{"formula": "a free-standing (011) film of 8 cation layers cut from polar orthorhombic (Pca21) Hf0.5Zr0.5O2", "case": "polar axis c, Hf and Zr in alternate planes, with 3 × (O replaced by 2 F) on each face per 37 Å² cell", "xc": "r2SCAN+rVV10", "remark": "not checked against measurements; includes the effect of the field from its faces' net charge", "excess stress per face along the cell's 5.25 Å edge (positive if tensile) [N/m]": -1.55, "excess stress per face perpendicular to the cell's 5.25 Å edge (positive if tensile) [N/m]": -1.57, "magnitude of the shear excess stress per face along the cell's 5.25 Å edge [N/m]": 0.02}